Simulation summary

Formula & Symmetry & Theory & Gap slope with pressure [meV/GPa] & Calculated gap slope with log volume [eV] & Calculated least direct gap slope with log volume [eV] & Hydrostatic bulk modulus [GPa] \\
\hline
Ba$_2$TaN$_3$ & Cmcm, orthorhombic & DFT (r2SCAN) & -8.8 & 0.68 & 1.19 & 77.9 \\
beta-copper(I) tetrachloroaluminate & - & r2SCAN+rVV10 & 90.1 & -1.44 & -1.44 & 16.0 \\
C$_3$H$_6$BiI$_2$NS$_2$ & C2/c, monoclinic & r2SCAN+rVV10 & -68.1 & 0.72 & 0.68 & 10.5 \\
C6H16F2N4O2 & P1 & r2SCAN+rVV10 & -87.0 & 1.88 & 1.91 & 21.6 \\